Simulation summary

PBE+D3(BJ) predicts that the As_Al⁰ defect (next to 1 As and 3 Bi) in Al₂AsBi (P3m1) (36-atom cell) has a calculated energy gap between occupied and unoccupied states of 0.000 eV.

DFT (LDA) gives the Ga_As⁰ defect (site 2 of 4) in ordered GaAs₀.₈Sb₀.₂ (Cm) (30-atom cell) a calculated energy gap between occupied and unoccupied states of 0.000 eV.